Simulation summary

Ta6W5Mo intermetallic (Immm, No. 71) by PET-OMAD-S (machine-learned potential) -> atomic volume 16.5 Å³ per atom
lanthanum nickel platinum germanide La2Ni3PtGe4 (P-4m2, No. 115) by HSE06 -> DOS within ~0.4 eV of EF 0.444 states/eV per atom